DFT results

With DFT-PBEsol, we obtain for iridium diselenide in P42/mnm, no. 136 a DOS within ~0.2 eV of EF of 1.098 states/eV per atom.

Calculations on rocksalt tin arsenide in Fm-3m, no. 225 (+2% axial strain in the [001] direction) with DFT-r2SCAN yield a DOS within ~0.2 eV of EF of 0.312 states/eV per atom, an avg. Fermi velocity vF of 14.89 10⁵ m/s, an isotropically averaged Drude plasma energy of 8.723 eV, a Drude plasma frequency for light polarized in the basal plane of 8.840 eV, an intraband plasma energy for polarisation parallel to the c axis of 8.484 eV and a mean ρ0 × λ over crystal directions of 9.649 10⁻¹⁶ Ω m².

Calculations on AsCHfTi in P3m1, no. 156 with DFT-r2SCAN yield a DOS within ~0.2 eV of EF of 0.677 states/eV per atom, an avg. Fermi velocity vF of 2.841 10⁵ m/s, an isotropically averaged Drude plasma energy of 3.551 eV, a Drude plasma frequency for light polarized in the basal plane of 4.050 eV, an intraband plasma energy for polarisation parallel to the c axis of 2.244 eV and a mean ρ0 × λ over crystal directions of 13.35 10⁻¹⁶ Ω m².

Calculations on Be in P63/mmc with DFT-PBE yield a DOS within ~0.2 eV of EF of 0.055 states/eV per atom, an isotropically averaged Drude plasma energy of 5.714 eV, a Drude plasma frequency for light polarized in the basal plane of 6.119 eV, an intraband plasma energy for polarisation parallel to the c axis of 4.803 eV, a mean ρ0 × λ over crystal directions of 19.11 10⁻¹⁶ Ω m² and a resistivity–mean free path product in the basal plane of 17.04 10⁻¹⁶ Ω m².

With DFT-PBEsol, we obtain for CsCl-type rhodium aluminide (remark: doubtful) a DOS within ~0.2 eV of EF of 0.266 states/eV per atom and an avg. Fermi velocity vF of 5.735 10⁵ m/s.

Calculations on CRuZr2 in P63/mmc, no. 194 with AM05 yield a DOS within ~0.2 eV of EF of 0.672 states/eV per atom.

With DFT (LDA), we obtain for NaTaAs2 in R-3m a DOS within ~0.2 eV of EF of 0.375 states/eV per atom and an avg. Fermi velocity vF of 5.052 10⁵ m/s.

Calculations on BiHgMg in P4/nmm, no. 129 with DFT-PBEsol (remark: doubtful) yield a DOS within ~0.2 eV of EF of 0.433 states/eV per atom.

With DFT-PBEsol, we obtain for L21 AlCu2Zr a DOS within ~0.2 eV of EF of 0.311 states/eV per atom, an avg. Fermi velocity vF of 7.181 10⁵ m/s, an isotropically averaged Drude plasma energy of 5.359 eV and a mean ρ0 × λ over crystal directions of 12.11 10⁻¹⁶ Ω m².

With WC, we obtain for AuGeSc in P63mc, no. 186 (at 10 GPa) (remark: doubtful) a DOS within ~0.2 eV of EF of 0.197 states/eV per atom.

Calculations on rocksalt hafnium carbide with vdW-DF-cx yield a DOS within ~0.2 eV of EF of 0.140 states/eV per atom.

Calculations on CNZr2 in P4/mmm, no. 123 with DFT-PBEsol yield a DOS within ~0.2 eV of EF of 0.251 states/eV per atom, an avg. Fermi velocity vF of 8.020 10⁵ m/s, an isotropically averaged Drude plasma energy of 6.092 eV, a Drude plasma frequency for light polarized in the basal plane of 5.948 eV, an intraband plasma energy for polarisation parallel to the c axis of 6.369 eV and a mean ρ0 × λ over crystal directions of 11.31 10⁻¹⁶ Ω m².